Formula, Space group, System, Functional, Result, lab value
Pd5 Ru1, "P-62m, hexagonal", -, r2SCAN, lattice constant a 4.747 Å; lattice constant c 4.514 Å; density 11.94 g/cm³; mean distance to the nearest neighbour 2.713 Å; shortest distance from Pd to its first shell of neighbours 2.687 Å; longest distance from Pd to its first shell of neighbours 2.768 Å, -
Ba2AlTaO6, Fm-3m, -, r2SCAN, lattice constant a 7.975 Å; density 7.577 g/cm³; mean distance to the nearest neighbour 2.147 Å; shortest distance from Ta to its first shell of neighbours 2.013 Å; longest distance from Ta to its first shell of neighbours 2.013 Å, -
S2 Zr1, "R-3m, rhombohedral", -0.5% biaxial strain in the (0001) plane, r²SCAN+D3(BJ), lattice constant a 3.656 Å; lattice constant c 53.09 Å; density 3.779 g/cm³; mean distance to the nearest neighbour 2.559 Å; shortest distance from S to its first shell of neighbours 2.559 Å; longest distance from S to its first shell of neighbours 2.559 Å, unstrained S2 Zr1 (P-3m1): density 3.78 g/cm³
Pb3 Se5 Zn2, "R3m, rhombohedral", +2% biaxial strain in the (0001) plane, r²SCAN+rVV10, lattice constant a 4.228 Å; lattice constant c 53.58 Å; density 6.891 g/cm³; mean distance to the nearest neighbour 2.638 Å; shortest distance from Pb to its first shell of neighbours 2.870 Å; longest distance from Pb to its first shell of neighbours 2.901 Å, -
Ti3MoRu2, P4/mmm, -, r2SCAN, lattice constant a 3.079 Å; lattice constant c 9.398 Å; density 8.235 g/cm³; mean distance to the nearest neighbour 2.672 Å; mean distance from Ti to its 8 nearest neighbours 2.682 Å, -
Cu1 Pt1 W1, "P4/nmm, tetragonal", -2% biaxial strain in the (110) plane, r2SCAN, lattice constant a 2.759 Å; lattice constant c 11.02 Å; density 17.55 g/cm³; mean distance to the nearest neighbour 2.573 Å; shortest distance from W to its first shell of neighbours 2.688 Å; longest distance from W to its first shell of neighbours 2.934 Å, -
Ag1 Co2 Sc1, "P4/mmm, tetragonal", -, r2SCAN, lattice constant a 3.852 Å; lattice constant c 3.937 Å; density 7.692 g/cm³; mean distance to the nearest neighbour 2.724 Å; mean distance from Co to its 12 nearest neighbours 2.744 Å, -
PbSnO3, R-3, at 6 GPa, r2SCAN, lattice constant a 5.426 Å; lattice constant c 17.68 Å; density 8.264 g/cm³; mean distance to the nearest neighbour 2.094 Å; shortest distance from Sn to its first shell of neighbours 2.047 Å; longest distance from Sn to its first shell of neighbours 2.068 Å, PbSnO3 (phase not stated) at ambient pressure: density 8.1 g/cm³
ZrCuSn, P63mc, +0.5% biaxial strain in the (0001) plane, r2SCAN, lattice constant a 4.477 Å; lattice constant c 6.529 Å; density 8.016 g/cm³; mean distance to the nearest neighbour 2.702 Å; shortest distance from Cu to its first shell of neighbours 2.626 Å; longest distance from Cu to its first shell of neighbours 2.855 Å, -
Ag3 C6 Li1 Na2, "R32, rhombohedral", +1.5% uniaxial strain along [11-20], r2SCAN, lattice constant a 7.157 Å; lattice constant c 15.87 Å; density 3.134 g/cm³; mean distance to the nearest neighbour 1.749 Å; shortest distance from Na to its first shell of neighbours 2.577 Å; longest distance from Na to its first shell of neighbours 2.594 Å, -
Cu1 Rh1 Te4, "P2/m, monoclinic", -, r2SCAN, lattice constant a 5.411 Å; lattice constant b 3.971 Å; lattice constant c 7.203 Å; density 7.263 g/cm³; mean distance to the nearest neighbour 2.622 Å; β of the conventional cell 91.03 °, -
Ba1 Na1 O6 W1 Y1, "F-43m, cubic", -, r2SCAN, lattice constant a 8.308 Å; density 6.128 g/cm³; mean distance to the nearest neighbour 2.160 Å, -
ilmenite CdSnO3, -, -, r2SCAN, lattice constant a 5.490 Å; lattice constant c 15.06 Å; density 7.071 g/cm³; mean distance to the nearest neighbour 2.092 Å; mean distance from Cd to its 6 nearest neighbours 2.353 Å, "a = 5.453, c = 14.96 Å (ilmenite, 298 K); CdSnO3 (perovskite type, Pnma): density 7.615 g/cm³ (X-ray cell volume)"
rutile GeO2, "P4_2/mnm, tetragonal", -0.8% uniaxial strain along [001], r2SCAN, lattice constant a 4.426 Å; lattice constant c 2.855 Å; density 6.213 g/cm³; mean distance to the nearest neighbour 1.875 Å; shortest distance from Ge to its first shell of neighbours 1.875 Å; longest distance from Ge to its first shell of neighbours 1.915 Å, "unstrained GeO2 (rutile, P42/mnm): a = 4.395, c = 2.859 Å; unstrained GeO2 (α, tetragonal, P42/mnm): density 6.239 g/cm³ (293 K)"
WPt5, P-62m, +3% uniaxial strain along [1-100], r2SCAN, lattice constant a 4.910 Å; lattice constant c 4.518 Å; density 20.84 g/cm³; mean distance to the nearest neighbour 2.744 Å; shortest distance from W to its first shell of neighbours 2.760 Å; longest distance from W to its first shell of neighbours 2.874 Å, -
Pt2 S2 Te4 Zr1, "P3m1, trigonal", +0.75% biaxial strain in the (0001) plane, r²SCAN+rVV10, lattice constant a 3.871 Å; lattice constant c 16.86 Å; density 8.010 g/cm³; mean distance to the nearest neighbour 2.674 Å; shortest distance from Zr to its first shell of neighbours 2.885 Å; longest distance from Zr to its first shell of neighbours 2.886 Å, -